Computed values

At the HSEsol level, CrMoP2 (P-3m1) shows an electronic DOS in a window of about ±0.4 eV centered on the Fermi energy of 0.321 states/eV per atom. At the DFT-r2SCAN level, SrCa3Pt2Pd (R3m) (R3m order with 50% unlike pairs) shows an electronic DOS in a window of about ±0.4 eV centered on the Fermi energy of 0.304 states/eV per atom. At the DFT-r2SCAN level, Ag2CaLi2P2 (R-3m, #166) shows a formation energy from the elements of -0.70 eV per atom. According to PET-MAD-S 1.6 (machine-learned potential), C3Si2Sn5 (Imm2, #44) (remark: without LO-TO splitting) has a maximum zone-center phonon frequency (no LO-TO splitting) of 752 cm^-1. At the DFT-HSE06 level, AsO16P2SbSc4 (Immm, #71) (uniaxial [010] strain of +1.2%) shows a lowest photon energy hν with α ≥ 10 μm⁻¹ of 6.141 eV, a R(589 nm) of 10.76 %, an index of refraction at 589 nm of 1.976, an absorption index k at 589 nm of 0.000, an index of refraction at 193 nm of 2.580 and an absorption index k at 193 nm of 0.279. At the DFT-r2SCAN level, PtCoO2 (R-3m) (+3% uniaxial strain along [0001]) shows a volume per atom of 10.4 A^3/atom. At the DFT-r2SCAN level, AlGaO8V2 (Cm, #8) (remark: doubtful: two programs disagree under PBEsol) shows a hole effective mass (harmonic mean over directions) of 2.541 m_e. According to DFT-PBEsol, Ag5Ni3Pt (Imm2, #44) (nonmagnetic calculation) has a volume per atom of 14.4 A^3/atom.